DFT results

## Rb2Pt3Se4 [#166]
HSEsol results
calculated minimum direct energy gap: 2.37 eV
ρ_calc: 6.85 g/cc
ΔE vs. competing phases: 5 meV atom⁻¹

## Th2FeP2 [#194]
r2SCAN+rVV10 results
remark: the magnetic order is undecided
total magnetic moment per atom: 0.30 Bohr magnetons per atom